Calculated properties

Measurements on unstrained AgGaTe2 (chalcopyrite, I-42d) find a band gap of 1.32 eV (direct). GW (G0W0@HSE06) predicts that tetragonal silver gallium telluride (space group No. 122) (-0.75% uniaxial deformation along [110]) has a calculated lowest direct bandgap of 1.431 eV.
TPSS gives tetragonal BaCa₃H₄N₄ (space group No. 107) an E_f of -0.66 eV atom⁻¹.